NiPdCo (P3m1) | DFT (LDA) (remark: doubtful: it includes the strain energy of another functional's geometry) | formation energy: 0.12 eV/atom
Rh2CaSi2 (I4/mmm) | DFT-HSE06 (remark: doubtful: it includes the strain energy of another functional's geometry) | formation energy: -1.13 eV/atom
In3Rh2La3 (P-62m) | vdW-DF-cx (remark: doubtful: it includes the strain energy of another functional's geometry) | formation energy: -0.62 eV/atom
Ga2CuLiSe4 (I-42m) | PET-MAD-S 1.6 (machine-learned potential) | formation energy: -0.80 eV/atom